Calculated properties

## (11-20)-oriented Ti2AgAl3 surface in P3m1, 5.8 Å film
HSE results
calculated Eg: 0.00 eV

## TiNbCSn in P-3m1, neutral Nb vacancy defect, 32-atom cell, from the pure elements
GAM results
remark: doubtful: it includes the strain energy of another functional's geometry
formation energy E_f: 3.02 eV

## Zr3In2Al in P4/mmm, Zn substitutional on Al, 1 in 4
N12 results
remark: doubtful: it includes the strain energy of another functional's geometry
substitution energy: 0.48 eV

## (010)-oriented CaPd2Sn surface in Pmmn, 10.2 Å film
r²SCAN results
mean nearest-neighbour (NN) spacing: 2.737 angstrom
slab thickness between the outermost nuclei: 9.525 angstrom
shortest nearest-neighbor distance: 2.635 angstrom